Calculated properties

crystal; space group; method; result
La2YIn3Se6; C2/m; r2SCAN meta-GGA; volume 30.8 A^3/atom
Ni11Si5; Pm-3m; GGA-PBEsol; "density of states within about 0.4 eV of the Fermi energy 0.589 states/eV per atom; elastic stiffness constant C11 223.8 GPa; elastic stiffness constant C12 228.6 GPa; elastic stiffness constant C44 126.6 GPa"